Calculated properties

Q: What does PBEsol with spin–orbit coupling + Boltzmann transport give for fcc Ir(111) surface with one O adatom per surface cell (surface cell area 102 Å²) (remark: the same calculation in r2SCAN missed its lab check)?
A: The fraction of drift momentum lost in surface scattering, 1 - p (0 if specular) is 0.670, the one surface's contribution to (ρ − ρ_0)d in a thick film is 4.18 μΩ cm nm, the defect cross-section for diffuse scattering is 18.0 Å² and the Δ(ρt) relative to the clean surface, per defect per nm² is 1.12 μΩ cm nm.

Q: What does PBEsol + Boltzmann transport give for flat, uncovered (100) face of NiAl in the CsCl structure, ending in a layer of Al atoms (surface cell area 131 Å²) (remark: the same calculation in r2SCAN missed its lab check on pure metals)?
A: The fraction of drift momentum lost in surface scattering, 1 - p (0 if specular) is 0.023, the one surface's contribution to (ρ − ρ_0)d in a thick film is 0.26 μΩ cm nm, the pre-relaxation diffuseness 1 - p of electron scattering (0 if perfectly specular) is 0.030 and the (ρ − ρ_bulk)·d per surface of a thick film in the fully diffuse limit is 11.46 μΩ cm nm.

Q: What does r2SCAN + Boltzmann transport give for the clean, flat bcc Mo(110) surface (surface cell area 112 Å²) (remark: this method missed its lab check)?
A: The fraction of drift momentum lost in surface scattering, 1 - p (0 if specular) is 0.106, the (ρ_film − ρ_0)·t/2 for a thick film with two identical surfaces, averaged over current directions is 1.12 μΩ cm nm, the excess resistivity × film thickness per surface, thick-film limit, for current flow along [001] is 1.35 μΩ cm nm, the excess resistivity × film thickness per surface, thick-film limit, for current flow along [1-10] is 0.88 μΩ cm nm, the pre-relaxation diffuseness 1 - p of electron scattering (0 if perfectly specular) is 0.112 and the (ρ − ρ_bulk)·d per surface of a thick film in the fully diffuse limit is 10.54 μΩ cm nm.

Task: estimate the PBEsol + Boltzmann transport result for face-centered cubic Rh(100) with randomly deposited, annealed O at an areal density of 14.7 atoms/nm² (configurational average (2 samples), supercell area A = 116 Å²) (remark: the same calculation in r2SCAN missed its lab check).
Answer: fraction of drift momentum lost in surface scattering, 1 - p (0 if specular) 0.599 and one surface's contribution to (ρ − ρ_0)d in a thick film 4.02 μΩ cm nm